GeMn₉Si₂ in P3̄m1 was studied in r²SCAN+rVV10, where its formation energy per atom equals -0.17 eV/atom.
the niobium germanide Nb₃Ge₂ in P4/mbm was studied in DFT-r2SCAN, where its mean density of states in a window of roughly ±0.4 eV centred on EF equals 0.527 states/eV per atom.
Within DFT-r2SCAN, Sr4PoS3 in Pm-3m is found to have an average electron effective mass of 0.39 m_0.
Ba2Hf2ZrO8 in C2/m was studied in DFT-HSE06 (remark: doubtful: it includes the strain energy of another functional's geometry), where its energy relative to the composition-weighted average of Ba₂Hf₃O₈ and Ba₂Zr₃O₈ in their C2/m forms equals 3.687 meV atom⁻¹.
Within DFT (LDA), a (100)-oriented TiAl3-type Ni₃Ta surface (3.6 Å film) is found to have a mean density of states in a window of roughly ±0.2 eV centred on EF of 1.364 states/eV per atom.
Hf₂S₇Se₃Zr₃ in Cm was studied in SevenNet-0+D3(BJ) (machine-learned potential), where its incompressibility equals 41 GPa.
The (100) face of BaAuSn intermetallic in Imm2 (7.4 Å film) was studied in DFT-PBEsol, where its specific surface energy equals 0.74 J/m^2.
O on the N site (next to 6 Ti) in hafnium titanium nitride HfTi₂N₃ in P4/nmm (1 in 24) was studied in SevenNet-l3i5 (machine-learned potential), where its energy of substitution equals -1.48 eV.
The (110) surface of MgFe4Rh5 in P4/mmm (6.3 Å film) was studied in DFT-r2SCAN, where its specific surface energy equals 2.11 J/m^2.
Within DFT-PBEsol, S on the Se site (next to 3 Ca and 3 La) in calcium lanthanum selenide Ca₂LaSe₃ in P3̄m1 (1 in 12) is found to have a mean density of states in a window of roughly ±0.4 eV centred on EF of 0.286 states/eV per atom.
Neutral Al on the Hf site in Hf₂IrAl₃ intermetallic in R3̄m (24-atom cell) was studied in DFT-HSE06, where its mean density of states in a window of roughly ±0.4 eV centred on EF equals 0.445 states/eV per atom.
The (010) face of calcium sulfide Ca₆S₅ in C2/m (6.0 Å film) was studied in WC, where its IP equals 3.46 eV.